1. Na8SeO3 [Pm-3m]: r2SCAN (remark: doubtful: two programs disagree under PBEsol) hole mass (harmonic mean over directions) 1.953 m_e
2. Ba2CaB2O6 [R-3m]: r2SCAN hole mass (harmonic mean over directions) 1.606 m_e
3. ordered Mg0.2Zn0.8Te [I-4]: PBEsol hole mass (harmonic mean over directions) 0.221 m_e, shear modulus (Hill average) 20.46 GPa, Young's modulus (Hill average) 53.60 GPa, elastic constant C11 69.39 GPa, elastic constant C12 33.00 GPa
4. half-Heusler HfIrSb: LAK hole mass (harmonic mean over directions) 0.276 m_e
5. Li3SbSe3S [Cm]: r2SCAN (remark: doubtful) hole mass (harmonic mean over directions) 0.747 m_e
6. GaAlB2N4 [Cm]: TASK hole mass (harmonic mean over directions) 0.629 m_e
7. ordered Mg0.5Hg0.5O [R-3m]: LAK hole mass (harmonic mean over directions) 1.394 m_e
8. BaGa2SiN4 [I-42m]: PBEsol (remark: doubtful: the gap is so narrow that the bands may be inverted) hole mass (harmonic mean over directions) 0.834 m_e